| Crystal | Symmetry | Case | Theory | Result |
|---|---|---|---|---|
| Ir$_{6}$Pt$_{2}$B$_{8}$Br$_{3}$ | P$\bar{1}$, triclinic | - | r2SCAN | calculated band gap E$_{g}$ 0.00 eV |
| TaV$_{2}$O$_{6}$ | P1, triclinic | - | r²SCAN+U | incompressibility 157 GPa |
| TiSi | Pnma, orthorhombic | - | r2SCAN | modulus of elasticity in shear 101 GPa; E 249 GPa |
| GdSc$_{15}$O$_{24}$ | P1, triclinic | - | r2SCAN | incompressibility 165 GPa |
| BiHf$_{15}$Ti$_{7}$IrO$_{48}$ | Cmm2, orthorhombic | - | r²SCANh | ΔH$_{f}$ -3.40 eV atom⁻¹ |
| Sr$_{2}$BeSiF$_{2}$ | P6$_{3}$/mmc, hexagonal | - | r²SCAN+rVV10 | calculated density 3.70 g/cc; energy above the convex hull of competing phases 64 meV per atom; cohesive energy per atom 4.67 eV atom⁻¹ |
| K$_{9}$Hg$_{5}$TlTe$_{5}$ | I$\bar{4}$, tetragonal | - | r²SCAN+rVV10 | net spin moment 0.00 μB per atom |
| Li$_{6}$WN$_{4}$ | P4$_{2}$/nmc, tetragonal | (102) facet | r2SCAN | specific surface energy 1.06 J/m2 |